Compound  Space group  Theory  Result
STe₇W₄  Pm  rVV10  mean electron mass 0.49 m_e
Ge₂MoSi₂W  Cmmm  DFT (PBE)  volume 14.5 Å³/atom